Calculated properties

r2SCAN gives the (101) surface of AgF2 (space group I4/mcm) (3.7 Å film) a surface energy γ of 0.34 J/m².
r2SCAN gives S substituting for N in Li3N (space group P6/mmm) (1 in 8) a substitutional energy of -1.07 eV.
HSE06 predicts that Sn substituting for Al (8-fold site) in LaPt4Al3 (space group R-3m) (1 in 21) has a DOS within ~0.4 eV of EF of 0.236 states/eV per atom.
HISS predicts that a two-dimensional (2D) nanosheet of Mo3S5Te (space group Cm, #8) (1 layer) (remark: doubtful) has an EA of 3.61 eV.
r²SCAN+SOC gives Sm3LaN4 (space group Pm-3m, #221) (remark: doubtful: it includes the strain energy of another functional's geometry) a mixing energy relative to SmN and LaN in the Fm-3m structure of -36.24 meV atom⁻¹.
PBEsol gives the (10-10) surface of HfZr2C3 (space group P-3m1) (5.7 Å film) a DOS within ~0.2 eV of EF of 0.640 states/eV per atom.
PET-OMat-S (machine-learned potential) predicts that Bi(Ta) in A15 SnTa3 (1 in 24) has a substitutional energy of 1.89 eV.
r²SCAN+SOC gives the (100) surface of LaHfNbN3 (space group P21/m) (16.7 Å film) a WF of 3.00 eV.